DFT results

bare Ru(0001) surface, reaction [C2H3O2]* + Ru(PhEt)(Et-chd) → [C2H3O2]Ru(PhEt)* + Et-chd (Ru(PhEt)(Et-chd) = (1-ethyl-1,4-cyclohexadiene)(ethylbenzene)ruthenium) at a full inhibitor layer of acetic acid (bound by AcOH → C2H3O2* + ½ H2; 7.6 per nm²), cell footprint 1.57 nm²
functional: r2SCAN+rVV10
remark: not checked against measurements
ΔEr for non-interacting reactants going to non-interacting products: 2.02 eV

amorphous SiO2 surface with an OH density of 4.1 nm⁻², reaction OH* + CF3COOH → O2CCF3* + H2O, cell footprint 1.45 nm²
functional: rev-vdW-DF2//r2SCAN+rVV10
remark: not checked against measurements; one patch of a glass that a learned potential made; the slab has a lower form
reaction energy from the separated reactants to the adsorbed products: -0.47 eV
ΔEr for non-interacting reactants going to non-interacting products: 0.14 eV
reaction energy from the separated reactants to the separated products, with the surface annealed: -0.05 eV
product desorption energy: 0.60 eV

dissociation of adsorbed BBB into adsorbed B2 and an adsorbed B atom on Ni-terminated δ-Ni2Si(100) (axes b < a < c)
functional: rev-vdW-DF2
remark: not checked against measurements
ΔE of reaction with adsorbates at infinite separation: 0.53 eV

*SiH3OH → *SiH2OH + *H over Mo(110)
functional: r2SCAN+rVV10//rev-vdW-DF2
remark: not checked against measurements
ΔE of reaction with adsorbates at infinite separation: -0.38 eV